formula; system; method; remark; nearest-neighbour distance from the molecule's H to surface Mo [angstrom]; largest relative increase in intramolecular H–H bond length on adsorption [%]; net molecular charge in the adsorbed state (Bader partitioning) [e]
bare Mo(110); "H2 adsorbed on a full inhibitor layer of trimethoxy(phenyl)silane (bound by SiPh(OMe)3 → SiC9H13O3* + ½ H2; 1.3 per nm²), 1.54 nm² cell"; r2SCAN+rVV10; -; 1.89; 16; -0.18
hydroxylated monoclinic ZrO2(-111), with 4.5 bridging OH per nm², carrying the product of O-H* + Mo(NMe2)4 → O-Mo(NMe2)3* + HNMe2; H2 adsorbed, 1.33 nm² cell; r2SCAN+rVV10; "a bond of the adsorbed molecule is much longer than in the gas; includes a rearrangement of the surface; the precursor's own reaction is doubtful"; 1.74; 27; -0.22